Computed values

[r2SCAN+rVV10] (2×2)-O/Ru(0001) (0.25 ML, hcp hollow), surface Ru atom (bonded to 9 Ru, and to N of the adsorbate; 1.1 Å below the adsorbate-free surface's top heavy atom; one of 2 alike) beside intact adsorbed SiH2(NMe2)2, adsorption density 0.99 nm⁻² (remark: at best metastable, as a reacted form is lower; a bond of the surface opens): shortest bond length Ru-Ru = 2.62 Å, longest bond length Ru-Ru = 2.76 Å, bond length Ru-N (to the adsorbate) = 2.24 Å